Simulation summary

crystal, space group, system, theory, remark, result
SnHg3Se4, Pmn2_1, "(010) facet, 15.0 Å slab", r2SCAN, -, electron affinity χ 3.85 eV
Cd7S2Se3Te2, Cm, "Bi replacing Te (Bi_{Te}) (site 1 of 2), 1/6 substitution", vdW-DF3-opt2, doubtful: it includes the strain energy of another functional's geometry, substitution energy 1.60 eV
Ba2NiB2O6, C2/m, -, PBEsol, doubtful, hole effective mass mh* harmonically averaged over directions 5.169 m₀
RbCaCO3F, P-6m2, -, HSE12, -, me* 0.56 m₀
TiRuAl2, F-43m, "neutral Ru antisite on the Al site (Ru_{Al}) (next to 4 Al and 4 Ru), 32-atom supercell, referenced to the pure elements", r2SCAN, -, E_form 2.30 eV
TiSn4Se10, P-3m1, -, r2SCAN+D3(BJ), -, E_form -0.60 eV per atom
Sn3P4, R-3m, -, r2SCAN, -, lattice parameter a 4.100 angstrom; c-axis lattice parameter 35.08 angstrom
TaW5Mo2, Pbam, "neutral Ta monovacancy (V_{Ta}), 32-atom supercell, referenced to the pure elements", HSE06, doubtful: it includes the strain energy of another functional's geometry, E_form 5.53 eV
In7GaAs5Sb3, R3m, "neutral As self-interstitial (As_{i}), 48-atom supercell", PBE0, -, theoretical gap between the highest occupied and lowest unoccupied levels 0.000 eV
Sc3Rh4Zn, R-3m, "(10-10) facet, 3.8 Å slab", r2SCAN, -, work function φ 3.76 eV
Ca2Ni, Cmcm, -, r2SCAN+rVV10, -, N(E) within ~0.2 eV of EF 0.698 states/eV per atom
FePt3Ni4, Immm, "(010) facet, 3.7 Å slab", PBEsol+SOC, -, work function φ 5.27 eV
LuNiIn2, Cmcm, -, r2SCAN+rVV10, -, E_form -0.50 eV per atom
MgCu5, C2/m, "(100) facet, 11.6 Å slab", r2SCAN+D3(BJ)-ATM, -, N(E) within ~0.2 eV of EF 0.344 states/eV per atom
Mg2YSnN, P4/mmm, "neutral Mg self-interstitial (Mg_{i}), 30-atom supercell", r2SCAN, -, maximum displacement of a host atom from its unrelaxed position 1.186 angstrom
double perovskite La2ZnTiO6, -, "(010) facet, 8.4 Å slab", HSE06, -, mean distance to the closest neighbouring atom 2.012 angstrom; z_max − z_min of the slab's atomic positions 7.585 angstrom; closest atom–atom distance 1.817 angstrom